monoclinic Pb2Pd(SeO3)2Cl2 (P2_1/c) by r2SCAN => elastic stiffness constant C44 20.2 GPa, elastic stiffness constant C55 20.5 GPa, elastic stiffness constant C66 20.6 GPa, elastic stiffness constant C15 0.3 GPa, elastic stiffness constant C25 3.3 GPa, elastic stiffness constant C35 -12.8 GPa
cubic Fe2ZrGe (Fm-3m) by r2SCAN => unscreened Drude plasma frequency ħω_p 2.66 eV, lowest-energy plasmon 19.06 eV, total solar absorptance of an opaque surface 49 %, light transmittance τ_v of a 10 nm layer 31 %, interband ε_2 averaged over 800–2500 nm 30
cubic Mn2Al3 (P4_132) by r2SCAN => compression modulus 84 GPa
triclinic C22H40N2O4 (P-1) by r²SCAN+rVV10 => per-atom electron population of the occupied N(2p) states 3.6, barycentre of the filled part of the N 2p band referenced to the valence band edge E_v -4.12 eV
monoclinic CeBiCl6 (C2/m) by HSE06 => calculated min. direct gap 4.27 eV
BaMgZnGa (R3m) by r2SCAN => per-atom electron population of the occupied Ga(4p) states 3.5, normalized first moment of the occupied Ga 4p projected density of states about E_F -1.85 eV
monoclinic Sn4SbAsTe2 (P2/m) by r²SCAN+rVV10 => tellurium 5s density of states at the Fermi energy per eV per tellurium atom 0.023, tellurium 5p density of states at the Fermi energy per eV per tellurium atom 0.57
trigonal FeSnSbO6 (P-31c) by r²SCAN+U => energy separation to the next valence band of the same spin 0.01 eV
cubic Ba2ScGeO6 (Fm-3m) by r2SCAN => interband ε_2 at 3 eV 0.01, interband ε_2 at 5 eV 0.00
hexagonal CaPdCu4 (P-6m2) by r2SCAN => Drude plasma energy ħΩ_p 5.49 eV, Fermi velocity v_F (rms) 7.69 ×10⁵ m/s, ρλ 13.1 ×10⁻¹⁶ Ω m², minimum unscreened plasma frequency 5.37 eV, ω_p,max 5.72 eV, ρ × λ (best axis) 11.9 ×10⁻¹⁶ Ω m²
rhombohedral Sc4Ru2RhSn (R-3m) by r2SCAN => per-atom electron population of the occupied Sn(5s) states 1.3, normalized first moment of the occupied Sn 5s projected density of states about E_F -8.29 eV, per-atom electron population of the occupied Sn(5p) states 3.1, normalized first moment of the occupied Sn 5p projected density of states about E_F -3.07 eV
orthorhombic Ba3Te2Se (Immm) by r²SCAN+rVV10 => average electron effective mass 0.40 m₀